We ran DD-PBE0 on O_i defect in amorphous In-Ga-Zn oxide, cation ratio In:Ga:Zn = 3:1:1 (at a site where it rests at charge 0 as a peroxide ion, with O bonded to In at 2.26 Å, In at 2.29 Å, In at 2.31 Å, and O bonded to In at 2.27 Å, In at 2.28 Å, Fermi level at the conduction band minimum, against ½O2) (remark: a learned potential made the glass; not checked against measurements, and a related check on crystals missed; one site in one model) and found that its formation energy (charge 0) is 0.50 eV and its formation energy (charge -2) is -0.52 eV.

We ran DD-r²SCAN + one-dimensional multiphonon theory with HSE06 coupling on a Zn-site vacancy (V_{Zn}) in ZnGaInO4 in P2/m (cation-ordered structure, total magnetic moment 1 μB for q = +1 and 0 μB for q = 0) (remark: one charge is never the lowest (negative U); other routes probably dominate; such values missed their lab check badly, and real capture can be far faster) and found that its direct multiphonon capture cross-section at 300 K (electron capture at charge +1) is 9.6e-16 cm².

When an O-site vacancy neighboring Zr replacing Si (V_{O}–Zr_{Si}) in α-quartz SiO2 in P3_221 (charge +1, spin 1/2, about C1 symmetry, nucleus: O with 1 Si at 1.63 Å and 1 Zr at 1.89 Å, 4.57 Å from the atom with the most spin) is calculated with r²SCAN on HSE06 geometries (remark: this charge is never the stable one; in a test radical the isotropic part was over 25% off the all-electron value), the isotropic ¹⁷O hyperfine coupling a is -1.48 MHz and the axial ¹⁷O hyperfine coupling b (A∥ = a + 2b) is -2.39 MHz.

When methoxo(methyl)bis(methylcyclopentadienyl)hafnium adsorbed on a full inhibitor layer of butanal (bound by butanal → C4H7O* + ½ H2; 3.8 per nm²), less one molecule per cell, on bare Ru(0001) surface (lateral cell area 1.57 nm², under 10 Pa of gas) is calculated with transition-state theory on r²SCAN+rVV10 (remark: not checked against measurements; with estimated vibrations), the log10 of the equilibrium fractional coverage by the intact molecule, ignoring reactions (250 °C) is -4.3.

We ran PBEsol on HSE06 geometries on an O-site vacancy neighboring Sn replacing Hf (V_{O}–Sn_{Hf}) in monoclinic HfO2 in P2_1/c (charge -1, spin 1/2, on the O site with 3 Hf at a mean 2.08 Å, about C1 symmetry, nucleus: Hf with 6 O at 2.03 to 2.19 Å, 3.4 Å from the atom with the most spin) and found that its net spin on the atom (in its Voronoi cell) is 0.099 electrons.

When the dissociation of adsorbed CHCO into adsorbed CHC and O on Mo(321) is calculated with RPBE//rev-vdW-DF2, the activation barrier from the adsorbed reactant is 0.45 eV.

We ran PBEsol ΔSCF on r²SCAN+rVV10 geometries on a Si atom (in C3H9Si; bonded to 3 C, and to O of the surface) of the adsorbed product of the step O-H* + SiMe3(NMe2) → O-SiMe3* + HNMe2 on Si(111), with one OH on each top Si atom (coverage 0.87 per nm²) (remark: its lab check passed, but had no case like this; an idealized termination; the product may have lower forms) and found that its core-level Si 2p3/2 binding energy (from the vacuum level of the adsorbate-free surface, calibrated to one measured line) is 105.26 eV and its core-level Si 2p3/2 binding-energy shift (relative to the substrate's own line) is 1.51 eV.

We ran transition-state theory on rev-vdW-DF2//r²SCAN+rVV10 on the reaction Mo(cht)(CO)3 → Mo(cht)(CO)2* + CO* (Mo(cht)(CO)3 = tricarbonyl(cycloheptatriene)molybdenum) on bare W(110) surface (lateral cell area 1.13 nm², under 10 Pa of gas) (remark: this method missed its lab check on sticking probabilities; the adsorbed molecule has a nearly broken bond; with estimated vibrations) and found that its log10 of the rate constant of the reaction from the adsorbed state in s⁻¹ (250 °C) is 8.1.

When tetragonal (P42/nmc) ZrO2 with Mg on 3.12% of the cation sites and compensating vacancies on 1.56% of the O sites (clamped to the polar phase's (001) plane at -1% biaxial strain, in its own lowest orientation, one quasi-random Zr31MgO63 cell) is calculated with r²SCAN+rVV10, the volume per cation site is 33.23 Å³ and the mean in-plane stress (positive if tensile) is -2.6 GPa.